Task: estimate the r²SCAN result for Sc4SbTe3(100) (I4/mmm) (11.6 Å thin film).
Answer: ⟨d_NN⟩ 2.885 Å, height difference between the highest and lowest nuclei in the film 9.465 Å and smallest interatomic separation 2.804 Å

Q: What does HSE give for a neutral Si-on-Ge antisite in GeSiN2O (Pmm2) (40-atom cell)?
A: The average outward displacement of the defect's nearest neighbors is -0.100 Å and the maximum host-atom displacement Δr_max is 0.172 Å.

Q: What does LDA give for an atomically thin sheet of ordered GaSe0.75S0.25 (Pmc21) (2-layer slab) (remark: doubtful)?
A: The ionization potential (IP) is 5.9 eV.

Q: What does LDA give for the Nb_Sn defect (site 2 of 2) in Sn4TaSe10 (P-3m1) (1 out of 12)?
A: The electronic density of states near the Fermi level (within about 0.4 eV) is 0.241 states/eV per atom.

Q: What does GGA-PBEsol give for NaLi3Cu2As2 (Pm)?
A: The mean atomic volume is 17 A^3/atom.

Q: What does GGA-PBEsol give for SnSc15O24 (C2)?
A: The largest local spin magnetic moment μ_spin is 0.203 μ_B.

Task: estimate the optB88-vdW result for Bi2PdCa6(10-10) (P-62m) (14.5 Å thin film) (remark: doubtful: it includes the strain energy of another functional's geometry).
Answer: E_surf 0.6 J/m^2

Q: What does HSE give for Zn2SiO4(100) (I-42m) (4.7 Å thin film) (remark: doubtful: it includes the strain energy of another functional's geometry)?
A: The E_surf is 0.9 J/m^2.

Task: estimate the HSE result for TaFeSr2O6(010) (P21/c) (11.2 Å thin film) (remark: not the ground state).
Answer: ionization potential (IP) 6.3 eV

Q: What does BEEF-vdW give for Ba4SO3 (P-43m)?
A: The polycrystalline transverse sound velocity is 1.153 km/s and the elastic Debye temperature θ_D is 125.0 K.

Task: estimate the MACE-MPA-0+D3(BJ) (machine-learned potential) result for the O_S defect (site 4 of 7) in ordered InSe0.125S0.875 (Pm) (1 out of 14) (remark: doubtful: it relaxed to a cell whose proportions differ from the given one's by over 8%).
Answer: substitution energy E_sub -1.0 eV

Task: estimate the HSE03 result for the Te_P defect in a sheet of RhPCl2 (1 out of 9).
Answer: calculated widest band gap in the vicinity of the Fermi level 1.330 eV, calculated E_LUMO − E_HOMO 0.823 eV, net spin magnetisation per cell 1 μ_B and largest local spin magnetic moment μ_spin 0.315 μ_B

Q: What does r²SCAN give for the Zn_Pt defect (next to 6 Pt and 6 Rh) in Pt5Rh3 (I4/mmm) (1 out of 20)?
A: The cell parameter a is 5.498 Å, the lattice constant c is 7.747 Å, the avg. dopant–NN distance (12 neighbors) is 2.716 Å and the relative change in volume per atom is -0.424 %.

Q: What does r²SCAN give for the neutral V_Al defect (site 3 of 5) in Al7MgBa2 (P-4m2) (calculated in a cell of 30 atoms)?
A: The electronic density of states near the Fermi level (within about 0.4 eV) is 0.291 states/eV per atom.

Q: What does BEEF-vdW give for Ru4TiGe3(100) (I4/mmm) (10.6 Å thin film) (remark: doubtful: it includes the strain energy of another functional's geometry)?
A: The E_surf is 1.5 J/m^2.

Task: estimate the GGA-PBEsol result for the (110) surface of RbKBrI (P4/mmm) (13.8 Å film).
Answer: ionization potential (IP) 5.8 eV

Q: What does PET-OMat-S (machine-learned potential) give for a vanadium substitutional on Nb (next to 2 Au and 12 Nb) in Au2Nb3 (I4/mmm) (1 out of 15)?
A: The substitution energy E_sub is 0.3 eV.

Task: estimate the WC result for a slab model of the (110) surface of SnAs (with a thickness of about 12 Å).
Answer: work function Φ 4.5 eV

Q: What does TPSS give for K2RbCl3(010) (Immm) (12.7 Å thin film)?
A: The ionization potential (IP) is 6.2 eV.

Q: What does GGA-PBEsol give for Co5Ca2Ge4 (C2/m)?
A: The theoretical density is 6.390 g/cm³, the ⟨d_NN⟩ is 2.387 Å, the cell parameter a is 11.85 Å, the lattice parameter b is 3.907 Å, the lattice constant c is 8.458 Å and the β (conventional cell) is 118.0 degrees.

Q: What does SevenNet-l3i5 (machine-learned potential) give for Cl substituting for O in La5Si3O (P63/mcm) (1 in 4)?
A: The substitution energy E_sub is 2.1 eV.

Task: estimate the r²SCAN result for ZrTiO (P3m1).
Answer: elastic stiffness coefficient c33 318.2 GPa, elastic stiffness coefficient c44 104.1 GPa, Hill-averaged Poisson ratio 0.258, aggregate compressional wave velocity V_P 7.213 km/s, polycrystalline transverse sound velocity 4.118 km/s and elastic Debye temperature θ_D 563.4 K

Task: estimate the MS1 result for SnMgN2(100) (Pna21) (11.8 Å thin film).
Answer: ionization potential (IP) 4.7 eV

Task: estimate the r²SCAN result for AlNiZr (P-62m).
Answer: mean atomic volume 16 A^3/atom